{"compound": "Ca2Cu3Sb", "space_group": "R-3m", "method": "HSE06", "theoretical bandgap energy [eV]": 0.00}
{"compound": "PtNb7", "space_group": "P4/mmm", "method": "HSE06", "minimum optical phonon frequency ω_min at the Γ point (imaginary modes negative) [cm-1]": 99.64}
{"compound": "Bi3CaSr", "space_group": "C2/c", "method": "PBEsol", "average bond length from Ca to its 8 closest atoms [Å]": 3.439, "average bond length from Sr to its 8 closest atoms [Å]": 3.452}
{"compound": "MgBaTe2", "space_group": "R-3m", "method": "rMS-RPBEl", "CBM effective mass [m₀]": 0.41}
{"compound": "MgCdSSe", "space_group": "Pmm2", "method": "PBEsol", "minimum optical phonon frequency ω_min at the Γ point (imaginary modes negative) [cm-1]": 62.66, "isotropic average of the lattice thermal conductivity tensor at 300 K [W/m-K]": 7.944, "Tr(κ_L)/3 at 300 K with zero isotopic mass variance [W/m-K]": 8.196}
{"compound": "As4O2Se3S", "space_group": "P1", "method": "HISS", "remark": "doubtful: it includes the strain energy of another functional's geometry", "alloy formation enthalpy from the P1 parent compounds As2OS2 and As2OSe2 [meV/atom]": 21.92}
{"compound": "rutile-type iridium oxide", "method": "HSE06", "remark": "doubtful: it includes the strain energy of another functional's geometry", "ΔE_f [eV atom⁻¹]": -0.76, "experiment": "formation enthalpy = -249.4 kJ/mol"}
{"compound": "BiSn3SbSe6", "space_group": "P312", "method": "r²SCAN+rVV10", "ΔE_f [eV atom⁻¹]": -0.32}
{"compound": "AlB2-type hafnium diboride", "method": "MS2", "density of electronic states g(E) within roughly 0.4 eV on either side of the Fermi level [states/eV per atom]": 0.095}
{"compound": "Zn2RbBO3Cl2", "space_group": "R32", "system": "pressurized to 1.5 GPa", "method": "r2SCAN", "minimum optical phonon frequency ω_min at the Γ point (imaginary modes negative) [cm-1]": 32.37, "relative permittivity ε_r (electronic contribution, averaged over directions)": 2.451, "direction-averaged n(0)": 1.565, "birefringence Δn (n_e − n_o)": -0.010}
{"compound": "AuNbB", "space_group": "P-62m", "system": "constrained to the NbNiB lattice", "method": "PBEsol", "density of electronic states g(E) within roughly 0.2 eV on either side of the Fermi level [states/eV per atom]": 0.480}
{"compound": "ZrTaCN", "space_group": "P63mc", "method": "HSE06", "average volume per atom [Å3/atom]": 11.7}
{"compound": "CaSrLi2As2", "space_group": "P-3m1", "method": "PBE0", "theoretical bandgap energy [eV]": 2.35}
{"compound": "W2N (ditungsten nitride)", "space_group": "P63/mmc", "system": "+1.6% (0001) biaxial strain", "method": "BLYP", "density of electronic states g(E) within roughly 0.2 eV on either side of the Fermi level [states/eV per atom]": 0.766, "elastic strain energy [meV/atom]": 11.96, "average in-plane stress (tensile positive) [GPa]": 9.051}
{"compound": "Ge2STe", "space_group": "Cm", "system": "biaxially strained by +1.5% in the (100) plane, cell otherwise fixed", "method": "PBEsol", "remark": "without LO-TO splitting", "highest optical phonon frequency at Γ [cm-1]": 205}
{"compound": "ScPS2", "space_group": "C2/c", "method": "LAK", "remark": "doubtful: it includes the strain energy of another functional's geometry", "ΔE_f [eV atom⁻¹]": -0.93}
{"compound": "Ir7Ta", "space_group": "Fm-3m", "method": "HSEsol", "average volume per atom [Å3/atom]": 14.1}
{"compound": "Ag2Ba", "space_group": "P6/mmm", "method": "r2SCAN", "density of electronic states g(E) within roughly 0.2 eV on either side of the Fermi level [states/eV per atom]": 0.371, "⟨v_F⟩ [10⁵ m/s]": 6.382}
{"compound": "TiO2 (titanium dioxide)", "space_group": "Pna21", "system": "constrained to the GeO2 lattice", "method": "PBEsol+DMFT", "maximum long-time d-shell magnetic moment in the paramagnetic phase [Bohr magnetons]": 0.000, "largest instantaneous d-shell magnetic moment [Bohr magnetons]": 1.205}
{"compound": "GaAlBaPo4", "space_group": "I222", "method": "r²SCAN+rVV10", "ΔE_f [eV atom⁻¹]": -0.73}
{"compound": "ZnCd3S3Te", "space_group": "R3m", "method": "r²SCAN+rVV10", "theoretical direct band gap [eV]": 1.193}
{"compound": "PdKCsH2", "space_group": "I4mm", "method": "M11-L", "reciprocal of the direction-averaged inverse hole effective mass [m₀]": 2.511}
{"compound": "Ga3InN3As", "space_group": "Cm", "system": "+1% (010) biaxial strain", "method": "r2SCAN", "density of electronic states g(E) within roughly 0.2 eV on either side of the Fermi level [states/eV per atom]": 0.057, "elastic strain energy [meV/atom]": 2.515, "average in-plane stress (tensile positive) [GPa]": 2.622}
{"compound": "HgLi2GeS2Te2", "space_group": "C2", "method": "optB88-vdW", "theoretical direct band gap [eV]": 0.829}